W2SnS4Se2 (Cm, no. 8) | r²SCAN+D3(BJ) (remark: doubtful) | effective mass of electrons 0.59 m0
(11-20) Sr2PtAl surface (R3m, no. 160), thickness t = 4.3 Å | r2SCAN (remark: doubtful) | electronic DOS in a window of about ±0.2 eV centered on the Fermi energy 0.513 states/eV per atom
Y3RhAl3Sn2 (P-62m), (10-10) surface, 6.2 Å film | SevenNet-0 (machine-learned potential) | specific surface energy 0.96 J/m2
(100) TaWN surface (P4/nmm, no. 129), thickness t = 6.1 Å | r2SCAN | work function Φ 3.80 eV
CaGe2As2 (R-3m, no. 166), two-dimensional structure, 2 ML | HSE06 | calculated lowest direct band-gap energy E_dir 0.521 eV
Ni3AuInBi (P3m1, no. 156), neutral Va_{Ni} center (next to 2 Au, 3 Bi, 3 In and 6 Ni), calculated in a cell of 36 atoms | r2SCAN | electronic DOS in a window of about ±0.4 eV centered on the Fermi energy 0.555 states/eV per atom
(110) HfCu2 surface (I4/mmm, no. 139), thickness t = 9.2 Å | PBEsol | calculated band gap Eg 0.00 eV
NbCrN (P4/nmm), (101) surface, 5.5 Å film | r2SCAN | electronic DOS in a window of about ±0.2 eV centered on the Fermi energy 0.611 states/eV per atom
(110) RuNiCuAl2 surface (I4mm, no. 107), thickness t = 8.4 Å | PBEsol | specific surface energy 2.07 J/m2
MgAg2In (Fm-3m, no. 225), Au_{Ag} center, sublattice concentration 1/16 | HSE06 (remark: doubtful: it includes the strain energy of another functional's geometry) | substitution energy -0.51 eV
TaNb7N4 (P3m1, no. 156), O_{N} center (site 2 of 4), sublattice concentration 1/16 | HSE06 | electronic DOS in a window of about ±0.4 eV centered on the Fermi energy 0.344 states/eV per atom
(001) VAlO3 surface (P2_1/m, no. 11), thickness t = 14.0 Å | HSE06 (remark: not the ground state) | net magnetization 0.40 μB per atom
SrCaTi2O6 (I-42m, no. 121) | mBEEF (remark: doubtful) | orientationally averaged effective hole mass (harmonic average) 1.754 m0
MnAl2Si (P6_3/mmc, no. 194) | r2SCAN | lattice parameter a 3.970 angstrom | unit cell dimension c 7.943 angstrom
(100) Sc3SiN surface (P4/mbm, no. 127), thickness t = 9.1 Å | HSE06 | electronic DOS in a window of about ±0.2 eV centered on the Fermi energy 0.617 states/eV per atom
MnFe2PdNi2 (P4mm, no. 99) | PBEsol | average volume per atom 11.9 A^3/atom
Ga3Al3P4As2 (Cm, no. 8), neutral Ga_{As} center (site 2 of 2), calculated in a cell of 36 atoms | PBEsol | calculated widest gap in the density of states around EF 0.660 eV | calculated energy of the lowest unoccupied state relative to the highest occupied state 0.000 eV
Pb7S2Se2Te3 (C2/m, no. 12), neutral Va_{Pb} center (site 4 of 4), calculated in a cell of 42 atoms | r2SCAN | average outward breathing displacement of the defect's nearest neighbours 0.192 angstrom | maximum atomic displacement in the host lattice 0.207 angstrom
Ti2TeSe6 (C2/m, no. 12), two-dimensional structure, 1-layer-thick film | rVV10 | ionisation energy 5.59 eV
SrAgO2 (P4/mmm, no. 123), Cu_{Ag} center, sublattice concentration 1/8 | r2SCAN | substitution energy -1.05 eV
AuNbS3 (P2_1/m, no. 11), two-dimensional structure, 2 ML | r²SCAN+D3(BJ) | mean NN distance 2.363 angstrom | distance between the outermost atomic planes 14.62 angstrom | mean interlayer spacing ⟨d⟩ 8.663 angstrom
CaAgBi (Cmc2_1, no. 36), Mg_{Ag} center, sublattice concentration 1/8 | MS1 (remark: doubtful: it includes the strain energy of another functional's geometry) | substitution energy 0.63 eV
Ba2Au5Ag5 (Pmmm), neutral Ba vacancy (next to 12 Ag and 6 Au), 24-atom cell, from the pure elements | r²SCAN+SOC (remark: doubtful: it includes the strain energy of another functional's geometry) | E_f 3.09 eV
AlCl3, Zn_{Al} center in a sheet, sublattice concentration 1/8 | r²SCAN+rVV10 | work function Φ 8.05 eV
Cu4Ni2SiGeO10 (Cm, no. 8) | LDA (remark: doubtful: it includes the strain energy of another functional's geometry) | ΔH_mix relative to Cu2NiSiO5 (C2/m) and Cu2NiGeO5 (C2/m) 1.505 meV per atom
Ba2TiNbO6 (P4/mmm), neutral O vacancy (next to 1 Nb and 1 Ti), 30-atom cell, from the pure elements | PBEsol | E_f 6.30 eV
(010) ScZnSn surface (Pnma, no. 62), thickness t = 8.6 Å | vdW-DF2 | electronic DOS in a window of about ±0.2 eV centered on the Fermi energy 0.685 states/eV per atom
Sc2VAlO6 (R3, no. 146) | PBEsol | E_f -3.10 eV/atom
VMo3 (Fm-3m, no. 225), Ti_{V} center, sublattice concentration 1/8 | HSE06 | substitution energy 0.08 eV
LaAg4Zn (F-43m, no. 216), Zr_{La} center, sublattice concentration 1/4 | PBEsol | substitution energy 1.48 eV
trigonal silver fulminate (AgNCO) (R-3, no. 148), Hg_{Ag} center, sublattice concentration 1/6 | r²SCAN+D4 (remark: doubtful: it includes the strain energy of another functional's geometry) | substitution energy 0.99 eV
LiAgGa2Se4 (I-4), neutral Se-on-Ag antisite, 32-atom cell, from the pure elements | LDA (remark: doubtful: it includes the strain energy of another functional's geometry) | E_f 1.68 eV